Computed values

Formula & Space group & System & Method & Result \\
\hline
AlCuLaSi$_2$ & #119 & - & PBEsol & theoretical band gap 0.00 eV \\
AuHf$_2$Mo & #123 & - & HSEsol & density of states within about 0.2 eV of the Fermi level 0.613 states/eV per atom; mean Fermi velocity 4.672 10⁵ m/s \\
In$_2$Ni$_3$Sb & #191 & - & r2SCAN & volume 17.0 Å³ per atom \\
β-Sn & #141 & -1.2% biaxial strain parallel to (100) & PET-OMat-S (machine-learned potential) & energy relative to the unstrained cell 1.292 meV/atom; mean in-plane stress, positive in tension -0.665 GPa \\